DFT results

When the gas-phase oxygen transfer NbCp(CO)3 + N2O → NbOCp(CO)3 + N2 is calculated with r2SCAN-D4//ωB97X-D3(BJ) (remark: the same calculation in ωB97M-V missed its lab check on transition metals' reaction enthalpies), the reaction enthalpy at 298 K is -311.0 kJ/mol.
When the gas-phase silylation Mo((CH3)3CN)2Cl2 + SiH4 → Mo((CH3)3CN)2(SiH3)Cl + HCl is calculated with PW6B95-D3(BJ)//ωB97X-D3(BJ) (remark: not checked against measurements), the reaction enthalpy at 298 K is 95.0 kJ/mol.
We ran r2SCAN-D4//ωB97X-D3(BJ) on W(CH₃)₃Cl₃ + Al(CH₃)₃ → W(CH₃)₄Cl₂ + Al(CH₃)₂Cl (gas-phase ligand exchange) (remark: not checked against measurements) and found that its reaction enthalpy at 298 K is -54.0 kJ/mol.
When the gas-phase abstraction Zr(N(CH3)2)4 + H → Zr(CH3NCH2)(N(CH3)2)3 + H2 is calculated with ωB97M-V//ωB97X-D3(BJ) (remark: this method missed its lab check on transition metals' reaction enthalpies), the reaction enthalpy at 298 K is -66.2 kJ/mol, the Gibbs energy of reaction at 100 °C and 1 bar is -73.3 kJ/mol, the Gibbs energy of reaction at 200 °C and 1 bar is -76.0 kJ/mol, the Gibbs energy of reaction at 300 °C and 1 bar is -78.9 kJ/mol and the Gibbs energy of reaction at 400 °C and 1 bar is -82.0 kJ/mol.